First-principles data

PBEsol gives orthorhombic Ru2Ir2BeSi2 in Pnma a bulk modulus of 278 GPa.
r2SCAN gives rhombohedral ordered Sn0.5Ge0.5Te in R3m a bulk modulus of 30 GPa.
r2SCAN gives HfTaAu in P4/nmm a volume of 18.9 Å³ per atom.
r2SCANh predicts that InTh3N5 in P4/ncc (remark: without LO-TO splitting) has a highest zone-center phonon of 722 cm⁻¹.